DFT results

Calculations on CdIn30TcSe40S8 (P1, no. 1) with r2SCAN+rVV10 yield a cell volume per atom of 25.0 Å³ per atom. Calculations on Ba6Mg2MnThMo2O18 (Immm, no. 71) with r2SCAN yield a cell volume per atom of 14.0 Å³ per atom. With r2SCAN+rVV10, we obtain for Cs2HfI4Cl2 (C2/m) a cell volume per atom of 39.4 Å³ per atom. Calculations on CsNi20N4 (Cmmm, no. 65) with r2SCAN yield a cell volume per atom of 11.6 Å³ per atom.